We ran PBE0-D3(BJ) on r2SCAN+rVV10 geometries on the reaction Si-C + H2 → Si-H + H-C of one molecule with one Si-C bond in amorphous silicon oxycarbide with 9% C and no H (modelled as Si42C10O64) (at one 1.98 Å bond picked for a low transition state and for a low product, with the attacked Si bonded to 3 O and 1 C, and the leaving C to 4 Si at angles of 108°, 108° and 120° to the bond) (remark: the glass is a bond-switching model) and found that its theoretical electronic gap of the cell at k = 0 before the gas molecule enters is 6.71 eV, its theoretical zone-center band gap of the supercell with the intact molecule next to the reaction site is 6.74 eV, its theoretical supercell bandgap at the Γ point in the transition state is 5.22 eV and its theoretical HOMO–LUMO gap of the product cell at Γ is 6.96 eV. We ran r2SCAN+rVV10 on Ga-doped tetragonal (P42/nmc) ZrO2 with Ga on 6.25% of cation sites and compensating vacancies on 1.56% of O sites (lattice-matched to the polar phase's (001) plane under 0% biaxial strain, own minimum-energy orientation, cation disorder from a single Zr30Ga2O63 SQS) and found that its mass density ρ is 5.989 g cm⁻³ and its effective polar phonon frequency is 219 cm^-1.